DFT results

Calculations on the interface between Pt₂Ge and 3C-SiC(001) with r²SCAN with HSE06 band edges (remark: this method failed its lab check) yield an n-type Schottky barrier height of 0.74 eV and a p-type Schottky barrier height of 1.48 eV.
With r²SCAN, we obtain for the interface between Pd₃Pb and ZnO(0001) an interface energy per unit area of 1.09 J m⁻².
With r²SCAN+rVV10 with HSE06 band edges, we obtain for CdTe(110) [F-43m] with a HfS₃(001) [P2₁/m] overlayer a valence-band edge of HfS₃ above that of CdTe of -1.33 eV and a conduction-band edge of HfS₃ above that of CdTe of -0.68 eV.
Calculations on Fm-3m NiSi2(110) on C2/c NdB3O6(10-1) with r²SCAN+rVV10 yield a shortest interfacial contact distance of 2.74 angstrom and an interface dipole potential step ΔV of 0.31 eV.